First-principles data

[r²SCAN ΔSCF on r²SCAN+rVV10 geometries] amorphous HfO₂ with a surface OH density of 6.7 nm⁻², surface Hf atom (bonded to 6 O, and to N of the adsorbate; 3.0 Å below the adsorbate-free surface's top heavy atom) beside the adsorbed product of the step O-H* + ZrCp(NMe2)3 → O-Zr(C5H5)(NMe2)2* + HNMe2, at a coverage of 0.84/nm² (remark: its lab check passed, but had no case like this; one small patch, and a learned potential made the glass; the product may have lower forms; less sure for a transition metal in a compound): ΔBE(Hf 4f7/2) vs. the substrate peak = 0.38 eV, Hf 4f7/2 core-level shift excluding final-state screening, relative to the same line of the substrate = 0.40 eV, core-hole screening contribution to the Hf 4f7/2 BE shift relative to the substrate signal = -0.02 eV
[r²SCAN] amorphous In-Ga oxide (In:Ga = 1:2), O atom (bonded to 2 In and 2 Ga; 2.92 Å from the defect) at interstitial H (charge -1; as H on metal; nearest metals Ga at 1.6 Å, In at 2.5 Å, Ga at 2.7 Å, Ga at 2.8 Å and In at 3.5 Å) (remark: not checked against measurements; a learned potential made the glass; usually not the lowest form at this charge; includes a lasting rearrangement of the glass; without the cell's charged background, about 0.2 eV higher per unit of positive charge; with the core hole its sign may differ): initial-state O 1s core-level binding energy shift relative to the O average in the defect-free film = -0.06 eV, O 1s binding energy shift in the initial-state approximation, relative to the same atom without the defect = -0.19 eV
[HSE] zincblende ZnS in F4̄3m, no. 216, silver-for-zinc substitution, total magnetic moment 2 μB for q = +1 and 1 μB for q = 0: (+/0) thermodynamic transition level above the valence band edge = 0.03 eV, (+/0) thermodynamic transition level below the conduction band edge = 3.34 eV
[PBE0-D3(BJ)/SMD//B3LYP-D4 with 12 explicit outer waters] ionization equilibrium [As(C₄H₃O₆)(OH)₃]⁻ ⇌ H⁺ + [As(C₄H₂O₆)(OH)₃]²⁻ in water, ligand, in any protonation state: L-tartrate (remark: the same calculation in ωB97M-V/SMD missed its lab check; the method's mean absolute error on like measurements is 2.2 log units): −log K_a at 25 °C = 1.7
[r²SCAN+rVV10//rev-vdW-DF2] splitting of HCOOH* into HCO* and OH* on the (211) face of rhodium with preadsorbed chlorine at 5.6 × 10¹⁴ cm⁻², lateral cell area: 1.07 nm² (remark: the same calculation in rev-vdW-DF2 missed its lab check on clean surfaces' barriers; the barrier may be too high, as the path starts above the reactants' lowest state; the layer rearranges into a higher form than its reference, and a lower one may exist; the slab's lower magnetic state isn't used): E_a from the adsorbed reactant = 0.91 eV, reverse E_a relative to isolated adsorbed products = 0.67 eV, transition-state level on the energy profile, with the gas-phase reactant as zero = 0.16 eV, change in transition-state energy from the clean surface, with both energies relative to the gas = 0.74 eV
[r²SCAN+rVV10] FeF3(01-12) at its fivefold site, reaction Fe* + 3 F* + 2 Hhfac(g) → Fe vacancy + FeF(hfac)2(g) + 2 HF(g) at a top Fe atom (originally bonded to 5 F), 1.33 nm² cell (remark: this method missed its lab check on which materials etch): overall ΔE per removed atom = 3.66 eV
[PBEsol on r²SCAN geometries] indium interstitial in amorphous Ti₄₂Si₈N₅₀, initial guess: largest voids, structure relaxed, mean across sites (remark: not checked against measurements; a learned potential made the glass): solution energy relative to bulk In = 0.79 eV
[r²SCAN+rVV10] cluster of 4 Pd atoms on bare CoSi₂(111) ending in Si-Co-Si, most stable configuration found, no reaction with the surface (remark: this method missed its lab check): binding energy per atom relative to isolated adatoms (positive = bound) = -0.47 eV, dissociation energy for loss of one atom as an isolated adatom = 0.06 eV, binding energy per atom relative to free atoms (positive = bound) = 4.96 eV
[ωB97X-D3(BJ)] reactant-side complex (gas-phase protolysis, WBr₃F₂ + HF → WBr₂F₃ + HBr), spin-1/2 state: ΔS with respect to the free reactants at 298 K and 1 bar = -131.5 J/(mol K), net Hirshfeld charge on the first reactant moiety = -0.13 e, net spin population on the first reactant fragment = 0.99
[CCSD(T)//ωB97X-D3(BJ)] gas-phase ion-pair formation e⁻ + HNsBu2 → CH3CH2CH(CH3)NHC(CH3)CH2CH3⁺ + H⁻ + e⁻, parent molecule: di-sec-butylamine (remark: not checked against measurements): 0 K thermochemical limit for the reaction = 7.79 eV
[PBE0-D4//rev-vdW-DF2] vaporization of solid Pt₂(CO)₂Cl₄ to Pt₂(CO)₂Cl₄(g), molecular crystal in the P42/m structure, primitive cell of 2 formula units (remark: the same calculation in rev-vdW-DF2 missed its lab check on differences between like compounds): electronic sublimation energy (no vibrational corrections) = 86.4 kJ mol⁻¹, Δ_subH at 298 K = 81.6 kJ mol⁻¹, static sublimation energy (D4 dispersion term only) = 124.9 kJ mol⁻¹
[optB88-vdW//rev-vdW-DF2] reaction SiHCl₃* → SiHCl₂* + Cl* on Ru/Si-terminated CsCl-type RuSi(110) precovered with 14.4 Si per nm², lateral cell area: 0.97 nm² (remark: not checked against measurements; the surface itself rearranges): reaction energy at infinite separation of the adsorbed species = -0.68 eV